First-principles data

monoclinic ordered In0.25Ga0.75BO3 (P21/c) by r2SCAN+rVV10 => computed E_gap 4.63 eV
rhombohedral W2HfMg3Li2O12 (R3) by r2SCAN+U => net magnetic moment μ 0.00 μB/atom
orthorhombic Sn12Ge11OsO48 (Cmmm) by B3LYP (remark: the magnetic order is undecided) => max. atomic moment 1.00 Bohr magnetons, magnetic polarization J 0.03 T
tetragonal Ni2CsGe2 (I4/mmm) by r2SCAN => cell volume per atom 23.0 Å3/atom
Pb6S5 (C2/m), (10-1) surface by r2SCAN+rVV10 => surface energy σ 0.34 J/m^2
Mg3ZnTeSe3 (P3m1) by HSE06 => computed E_gap 2.51 eV
monoclinic Bi11InPd6 (C2) by r2SCAN => rigidity modulus 19 GPa, elastic modulus 54 GPa
tetragonal CuPt2CsSi (I-4m2) by r2SCAN => incompressibility 28 GPa
tetragonal Ti2Ba25Cs2O28 (P4mm) by r2SCAN+rVV10 => heat of formation -2.78 eV per atom
cubic Nb4SrNa3O12 (1 0 0) (Im-3) by r2SCAN => surface energy σ 1.14 J/m^2
NaZr8Al2Sn4N4 (Pm) by r2SCAN => heat of formation -1.01 eV per atom
tetragonal WZr8Hf7O32 (1 1 2) (I-42m) by r2SCAN => surface energy σ 1.31 J/m^2
spinel CdAl2O4 (Fd-3m) by HSE06 => computed minimum direct energy gap 4.52 eV
orthorhombic Sc7Si6S (Pmmn) by r2SCAN => calculated density 3.39 g cm⁻³, energy relative to competing phases 3 meV per atom, cohesive energy per atom 5.27 eV per atom, density of states at the Fermi level 0.50 per eV per atom
monoclinic NbKO2 (Cm) by HSE06 => computed minimum direct energy gap 2.03 eV
triclinic Rb11HgC12O12SN11 (0 0 1) (P1) by r2SCAN (remark: may be polar) => surface energy σ 0.30 J/m^2
monoclinic Sn2Pb3Nb3Ti6K (C2/m) by r2SCAN+rVV10 => cell volume per atom 21.7 Å3/atom
Si8O17 (Pmm2) by r2SCAN => net magnetic moment μ 0.00 μB/atom
tetragonal CuAcSb2 (I4/mmm) by PBEsol => rigidity modulus 28 GPa, elastic modulus 74 GPa
TaWPt2 (P4/mmm), (111) surface by r2SCAN => surface energy σ 2.37 J/m^2
hexagonal strontia (SrO) (P63/mmc), (10-10) surface by r2SCAN (remark: on (10−10), C next to Sr, H to O and Sr) => DFT-r2SCAN reaction barrier for CH4 dissociation starting from the free molecule and clean surface 0.29 eV, transition-state (TS) energy for CH4 splitting at the r2SCAN level 0.29 eV
AcRuGe3 (Pm-3n), (111) surface by r2SCAN => surface energy σ 1.06 J/m^2
tetragonal ordered Ge0.6Si0.4 (P41212) by HSE06 => computed E_gap 1.89 eV; vs experimental value: Ge0.6Si0.4 (alloy, amorphous): optical gap = 1.53 eV (film, hydrogenated (about 10 at.% H), E04 gap (absorption 10^4 cm-1), photothermal deflection spectroscopy)
TaIr4Sn (I4/mmm), (001) surface by r2SCAN => surface energy σ 0.19 J/m^2
tetragonal Th2CuYO5Se (P4/nmm) by DD-r2SCANH with spin-orbit coupling => computed E_gap 2.99 eV
triclinic Mn2CaSi4O12 (P-1) by r2SCAN+U+rVV10 => max. atomic moment 3.24 Bohr magnetons, magnetic polarization J 0.00 T, ferromagnetic stabilization energy relative to the lowest competing magnetic order -49 meV per magnetic atom
tetragonal Mg10Li2N3F13 (I4/mmm) by r2SCAN+rVV10 => net magnetic moment μ 0.00 μB/atom
monoclinic Zn2MgTe3 (0 1 0) (Cc) by r2SCAN => surface energy σ 0.33 J/m^2
cubic nickel diphosphide by r2SCAN => calculated density 4.98 g cm⁻³, energy relative to competing phases 10 meV per atom, cohesive energy per atom 4.23 eV per atom, density of states at the Fermi level 0.06 per eV per atom; vs experimental value: density = 4.7 g/cm³ (pyrite)
orthorhombic ordered Mg0.2Zn0.8S (Imm2) by r2SCAN => net magnetic moment μ 0.00 μB/atom
Lu2Ir3Al9 (Cmcm) by r2SCAN => charge-current spin polarization P_j (majority spin positive) 0.00 %, ħω_p (minimum over directions) 2.38 eV, ħω_p (largest principal component) 3.98 eV, ρλ product 21.8 10⁻¹⁶ Ω m², ρ × λ (best axis) 16.8 10⁻¹⁶ Ω m², ρ_0λ along the worst transport axis 43.7 10⁻¹⁶ Ω m²
trigonal Ir2Co (P-3m1) by r2SCAN => heat of formation 0.04 eV per atom